Calculated properties

Q: What does r2SCAN+rVV10 give for a polar Pca2_1 Hf0.5Zr0.5O2(001) slab between the O faces of two RuO2(100) electrodes shorted together (6 cation planes thick, ordered alloy, rutile RuO2 strained to fit the film, abrupt single-domain model, polarization counted from cubic fluorite, polarity named as it started, at the interface that the polarization points away from) (remark: not checked against measurements; the film distorted out of its phase; the film reconstructed here)?
A: The areal number density of film Hf to electrode Ru contacts is 6.3 per nm², the minimum distance between Hf in the film and Ru in the electrode is 3.03 Å and the ⟨d⟩ of Hf(film)–Ru(electrode) contacts is 3.18 Å.

Task: estimate the r2SCAN+rVV10 result for a polar Pca2_1 Hf0.5Zr0.5O2(111) slab between the (0001) faces of two ruthenium electrodes shorted together (6 cation planes thick, ordered alloy, hcp Ru strained to fit the film, abrupt single-domain model, polarization counted from cubic fluorite, with Sr in place of all the outermost cations and 1 O removed for each outermost cation at its top interface, polarized toward the top interface, at the interface that the polarization points away from) (remark: not checked against measurements).
Answer: areal number density of film Hf to electrode Ru contacts 15.5 per nm², minimum distance between Hf in the film and Ru in the electrode 3.00 Å and ⟨d⟩ of Hf(film)–Ru(electrode) contacts 3.43 Å